rev-vdW-DF2 predicts that Al(C2H5)3 adsorbed on the PF3-precovered (2.2 nm⁻²), Al/Co-terminated CoAl(110) surface (periodic surface cell of 0.91 square nanometres) (remark: an adsorbed state may be short-lived; it may split as it lands) has a d(Al_ads–Co_surf), shortest of 2.53 Å, a nearest-neighbor distance from adsorbate Al to surface Al of 2.84 Å, a d(C_ads–Co_surf), shortest of 2.14 Å, a longest Al-C bond length in the adsorbate of 2.38 Å, a largest C-C bond length inside the adsorbate of 1.54 Å and a r(Al–H) within the adsorbate of 1.97 Å.